formula, case, functional, dipole moment μ at an interatomic distance of 0.15 Å [D], dipole moment μ at an interatomic distance of 0.2 Å [D], dipole moment μ at an interatomic distance of 0.25 Å [D], dipole moment μ at an interatomic distance of 0.3 Å [D], dipole moment μ at an interatomic distance of 0.35 Å [D], dipole moment μ at an interatomic distance of 0.4 Å [D]
an isolated pair of neutral P and Ca atoms, "lowest electronic state found, positive if the Ca end is positive", scalar-relativistic r2SCAN, -0.63, 0.13, 0.83, 0.22, 3.50, 3.70